Calculated properties

Crystal  Case  Functional  Remark  Interstitial-H binding energy (positive if bound) relative to 2 separate H_i 4.7 Å into amorphous InGaZnO$_{4}$, Fermi energy at the a-InGaZnO$_{4}$ CBM [eV]
O-deficient site (V_O) with 2 H added, close to the a-Al$_{2}$O$_{3}$/a-InGaZnO$_{4}$ interface  2.5 angstroms inside the InGaZnO$_{4}$ (amorphous) from interface 2  DFT-r2SCAN  one site in one model; includes a wider rearrangement of the stack; not checked against measurements  -0.84